Simulation summary

Formula	Space group	Method	Result	expt.
rhombohedral RuBi2AlO6	#148	rev-vdW-DF2	magnetization M 0.10 μB per atom	-
monoclinic La5Nb2O12	#12	PBEsol+DMFT	maximum long-time d-shell magnetic moment in the paramagnetic phase 0.209 Bohr magnetons; largest instantaneous d-shell magnetic moment 1.414 Bohr magnetons; quasiparticle mass enhancement factor m*/mb 1.337	-
rhombohedral CaScS2	#166	PBEsol	theoretical band gap Eg 0.00 eV	-
Chevrel-phase UMo6S8	-	PBEsol	unit-cell edge length a 8.873 Å; c-axis lattice parameter 11.32 Å; ρ 6.907 g/cc; mean nearest-neighbour (NN) spacing 2.419 Å; minimum first-shell distance around U 2.709 Å; first-shell U bond distance (max.) 2.876 Å	a = 9.05, c = 11.32 Å (rhombohedral, hexagonal axes)